1. K2SCl4Br2 [I4/m], (101) surface, 11.3 Å film: HSEsol ionization energy 6.74 eV
2. orthorhombic Cs4RbNaAs2 [Amm2]: GGA-PBEsol density 3.954 g/cm³, mean distance to the nearest neighbour 3.553 Å, mean distance from Na to its 3 nearest neighbours 3.341 Å